When the reaction Rh(CH2CHCH)* → Rh* + CH2CHCH* on Si-terminated MnP-type RhSi(011) (axes b < a < c) is calculated with optB88-vdW//rev-vdW-DF2 (remark: the same calculation in rev-vdW-DF2 missed its lab check; DFT didn't follow the whole path), the E$_{a}$ from the adsorbed reactant is 0.31 eV.
When conversion of the ring species cyclo[CH$_{2}$CH$_{2}$CH$_{2}$CH$_{2}$CH$_{2}$CH$_{2}$CH$_{2}$CH]* to cyclo[CH$_{2}$CH$_{2}$CH$_{2}$CH$_{2}$CH$_{2}$CH$_{2}$CHCH]* with release of H* onto Al/Ir-terminated IrAl(110) is calculated with rev-vdW-DF2 (remark: this method missed its lab check), the E$_{a}$ from the adsorbed reactant is 0.55 eV.
When the surface reaction Rh(hfac)(CO)(ads) → Rh(CO)(ads) + hfac(ads) on Rh(111) (hfac: hexafluoroacetylacetonate) is calculated with RPBE//rev-vdW-DF2, the E$_{a}$ from the adsorbed reactant is 0.81 eV.
We ran rev-vdW-DF2 on CNH(a) → NH(a) + C(a), Al$_{3}$Ta(110), Al termination (remark: this method missed its lab check) and found that its E$_{a}$ from the adsorbed reactant is 0.80 eV.
When CH$_{2}$CHC(a) → CHCHC(a) + H(a) on the Ru(10-15) facet is calculated with optB88-vdW//rev-vdW-DF2 (remark: the same calculation in rev-vdW-DF2 missed its lab check), the E$_{a}$ from the adsorbed reactant is 0.36 eV.
We ran RPBE//rev-vdW-DF2 on SiBr$_{2}$Cl(a) → SiBrCl(a) + Br(a) on the Si-terminated (110) face of Mo$_{3}$Si and found that its E$_{a}$ from the adsorbed reactant is 0.24 eV.
When Ta(HI)NI$_{2}$* → TaNI$_{2}$* + HI* on the N-terminated ε-TaN(10-11) surface is calculated with RPBE//rev-vdW-DF2 (remark: the saddle is mainly another motion than the bond's breaking; further bonds break past the saddle), the E$_{a}$ from the adsorbed reactant is 0.62 eV.
When the reaction SiH2I2* → SiH2I* + I* on Si-terminated PtSi(011) (axes b < a < c) precovered with 3.8 CH2CHCH2 per nm² (surface cell area 1.58 nm²) is calculated with r²SCAN+rVV10//rev-vdW-DF2 (remark: the same calculation in rev-vdW-DF2 missed its lab check on clean surfaces' barriers; the barrier may be too high, as the path starts above the reactants' lowest state), the E$_{a}$ from the adsorbed reactant is 1.12 eV, the activation energy of the reverse reaction from the separately adsorbed products is 1.94 eV and the TS energy vs. gas-phase reactant is 0.55 eV.
When surface decomposition of CH$_{2}$NCH$_{2}$* to CH$_{2}$NCH* + H* on the Si termination of tetragonal-phase MoSi$_{2}$(112) is calculated with RPBE//rev-vdW-DF2, the E$_{a}$ from the adsorbed reactant is 1.28 eV.
When scission of surface-bound CH$_{2}$CC(C)CHCHC into surface-bound CH$_{2}$CCCHCHC and a carbon adatom on the Ni/Si termination of NiSi(111) is calculated with optB88-vdW//rev-vdW-DF2 (remark: the same calculation in rev-vdW-DF2 missed its lab check), the E$_{a}$ from the adsorbed reactant is 1.56 eV.
We ran rev-vdW-DF2 on surface decomposition of CO$_{2}$* to CO* + O* on the Si termination of tetragonal-phase WSi$_{2}$(112) (remark: this method missed its lab check) and found that its E$_{a}$ from the adsorbed reactant is 0.69 eV and its TS energy vs. gas-phase reactant is -0.29 eV.
We ran optB88-vdW//rev-vdW-DF2 on CH$_{2}$CHCHC(a) → CHCHCHC(a) + H(a) on the (110) face of CsCl-prototype RuSi terminated by both Ru and Si (remark: the same calculation in rev-vdW-DF2 missed its lab check) and found that its E$_{a}$ from the adsorbed reactant is 1.01 eV.
We ran rev-vdW-DF2 on the bond-breaking step that turns adsorbed CH$_{3}$CH$_{2}$CH$_{2}$CH into adsorbed CH$_{3}$CH$_{2}$CH$_{2}$C plus hydrogen adatom on Al/Ni-terminated NiAl(110) (remark: this method missed its lab check) and found that its E$_{a}$ from the adsorbed reactant is 0.35 eV.
When loss of one H atom from adsorbed SiH$_{2}$OCH(CH$_{3}$)$_{2}$ to the surface, forming SiHOCH(CH$_{3}$)$_{2}$* and H*, on Si-terminated TiSi$_{2}$ (C54) (111) is calculated with RPBE//rev-vdW-DF2, the E$_{a}$ from the adsorbed reactant is 0.44 eV.
When the elementary step MoO$_{2}$(NH$_{3}$)* → MoO$_{2}$(NH$_{2}$)* + H* on β-Mo$_{2}$N(001) (Mo/N termination) is calculated with r²SCAN+rVV10//rev-vdW-DF2 (remark: the same calculation in rev-vdW-DF2 missed its lab check), the E$_{a}$ from the adsorbed reactant is 1.46 eV.
We ran r²SCAN+rVV10//rev-vdW-DF2 on Al(CH$_{3}$)I(ads) → Al(CH$_{3}$)(ads) + I(ads) on Al-terminated γ-TiAl(110) (remark: the same calculation in rev-vdW-DF2 missed its lab check; the slab's lower magnetic state isn't used) and found that its E$_{a}$ from the adsorbed reactant is 0.02 eV.
When the reaction WOI* → WI* + O* on W(110) is calculated with rev-vdW-DF2 (remark: this method missed its lab check), the E$_{a}$ from the adsorbed reactant is 0.81 eV.
We ran optB88-vdW//rev-vdW-DF2 on Mo((CH$_{3}$)$_{3}$CN)(N(CH$_{3}$)$_{2}$) dissociation to Mo(N(CH$_{3}$)$_{2}$) + (CH$_{3}$)$_{3}$CN (all species adsorbed on Mo(321)) (remark: the same calculation in rev-vdW-DF2 missed its lab check; a ligand is bound by another atom than usual) and found that its E$_{a}$ from the adsorbed reactant is 0.56 eV.
We ran r²SCAN+rVV10//rev-vdW-DF2 on the reaction IrO* → Ir* + O* on Ir(211) (remark: the same calculation in rev-vdW-DF2 missed its lab check; the barrier may be too low, as DFT didn't follow the whole path) and found that its E$_{a}$ from the adsorbed reactant is 1.16 eV.
When the formation of Al(N(CH$_{3}$)$_{2}$)F* and F* from Al(N(CH$_{3}$)$_{2}$)F$_{2}$* on the Al$_{3}$Ti(110) surface terminated by aluminum is calculated with rev-vdW-DF2 (remark: this method missed its lab check), the E$_{a}$ from the adsorbed reactant is 0.63 eV and the TS energy vs. gas-phase reactant is -1.87 eV.
We ran optB88-vdW//rev-vdW-DF2 on SiH$_{2}$I$_{2}$(a) → SiHI$_{2}$(a) + H(a) on the Si-terminated (111) face of NiSi$_{2}$ (remark: the same calculation in rev-vdW-DF2 missed its lab check) and found that its E$_{a}$ from the adsorbed reactant is 0.71 eV and its TS energy vs. gas-phase reactant is 0.06 eV.
We ran rev-vdW-DF2 on the reaction cyclo[CH(Si)CHCHCHCH]* → (Cp)* + Si* on Si-terminated TiSi(210) (axes b < c < a) (remark: this method missed its lab check; the saddle has no imaginary mode on a rigid slab; the saddle is mainly another motion than the bond's breaking) and found that its E$_{a}$ from the adsorbed reactant is 0.52 eV.
We ran rev-vdW-DF2 on the reaction SiClI2* → SiI2* + Cl* on Co/Si-terminated CoSi(100) (remark: this method missed its lab check) and found that its E$_{a}$ from the adsorbed reactant is 0.37 eV.
When CHNH(a) → HCN(a) + H(a) on the Co(0001) facet is calculated with rev-vdW-DF2 (remark: this method missed its lab check), the E$_{a}$ from the adsorbed reactant is 1.14 eV.
When SiHI$_{3}$(a) → SiHI$_{2}$(a) + I(a) on the Si-terminated (10-12) face of NbSi$_{2}$ is calculated with optB88-vdW//rev-vdW-DF2 (remark: the same calculation in rev-vdW-DF2 missed its lab check; an adsorbate has partly split; the barrier may be too low, as DFT didn't follow the whole path), the E$_{a}$ from the adsorbed reactant is 0.08 eV.
When the reaction cyclo[CH(SiH2)CHCHCHCH]* → (Cp)* + SiH2* on Sc/Si-terminated ScSi(010) (axes c < a < b) is calculated with RPBE//rev-vdW-DF2 (remark: the program warned about an electronic state), the E$_{a}$ from the adsorbed reactant is 0.27 eV.
We ran r²SCAN+rVV10//rev-vdW-DF2 on the reaction CpH* → (Cp)* + H* on Si-terminated TaSi2(10-12) (remark: the same calculation in rev-vdW-DF2 missed its lab check; a much lower path may exist) and found that its E$_{a}$ from the adsorbed reactant is 1.18 eV and its TS energy vs. gas-phase reactant is -0.34 eV.
We ran RPBE//rev-vdW-DF2 on the surface reaction SiHI* → SiH* + I* on the Ni-terminated δ-Ni$_{2}$Si(100) surface (axes b < a < c) and found that its E$_{a}$ from the adsorbed reactant is 0.41 eV.
When the reaction Al(C2H5)2(acac)* → Al(C2H5)2* + acac* on Al-terminated RuAl(100) (acac: acetylacetonate) is calculated with optB88-vdW//rev-vdW-DF2 (remark: the same calculation in rev-vdW-DF2 missed its lab check; only an estimate, as no saddle converged), the E$_{a}$ from the adsorbed reactant is 1.87 eV and the TS energy vs. gas-phase reactant is -1.03 eV.
When SiCl$_{3}$OC(CH$_{3}$)(CHC(CH$_{3}$)(O))* → acac* + SiCl$_{3}$* on the Si-terminated IrSi(011) surface (b < a < c) (acac: acetylacetonate) is calculated with RPBE//rev-vdW-DF2 (remark: a lower, chelated state may have been missed), the E$_{a}$ from the adsorbed reactant is 1.99 eV.
When the reaction CHCHCHC* → C2H2* + CHC* on Al/Rh-terminated RhAl(110) is calculated with r²SCAN+rVV10//rev-vdW-DF2 (remark: the same calculation in rev-vdW-DF2 missed its lab check; a much lower path may exist), the E$_{a}$ from the adsorbed reactant is 1.34 eV.
We ran rev-vdW-DF2 on the bond-breaking step that turns adsorbed HfHNCl into adsorbed HfHN plus chlorine adatom on Hf/N-terminated HfN(100) (remark: this method missed its lab check; the program warned about an electronic state) and found that its E$_{a}$ from the adsorbed reactant is 0.86 eV.